First-principles data

crystal  symmetry  case  theory  result
V5Ru  Cmmm  -1.5% biaxial strain in the (100) plane  r2SCAN  minimum optical phonon frequency ω_min at the Γ point (imaginary modes negative) 215.5 1/cm
PdAuSn  I4mm  -  HSE06  C33 188.1 GPa; C44 19.63 GPa; ν (Hill average) 0.434
Ga4PAs2Sb  P-42m  -  r2SCAN  E_form -0.38 eV/atom
Ti4CSb2N  P-3m1  -  HSEsol  computed energy gap 0.00 eV
TaAgPtPd  I-4m2  -  SevenNet-0 (machine-learned potential)  bulk modulus B0 236 GPa
Cu4S3O  I-42m  -  MS1  electronic DOS in a window of about ±0.2 eV centered on the Fermi energy 0.427 states/eV per atom
MgHgTe2  P-4m2  on the lattice of CdHgTe2  SOGGA11-X  computed energy gap 2.98 eV
Ba2CuZnGe2  P-6m2  on the lattice of Ba2CuZnSn2  r2SCAN  electronic DOS in a window of about ±0.2 eV centered on the Fermi energy 0.637 states/eV per atom; polarization-averaged intraband plasma energy 2.825 eV; intraband plasma energy for polarisation parallel to the basal plane 3.452 eV; product of resistivity and electron mean free path, averaged over directions 35.77 10⁻¹⁶ Ω m²; product of resistivity and electron mean free path in the ab plane 24.08 10⁻¹⁶ Ω m²
In2Te  Cmcm  -  PBEsol  minimum optical phonon frequency ω_min at the Γ point (imaginary modes negative) 16.55 1/cm
SrBi2HfO6  R3  at 9 GPa  HSE12  computed energy gap 4.51 eV
Mg2YPd2  I4/mmm  -  r2SCAN  atomic volume 20.1 Å3/atom
ZnHgSn2As4  I-4  -  PBEsol  computed energy gap 0.00 eV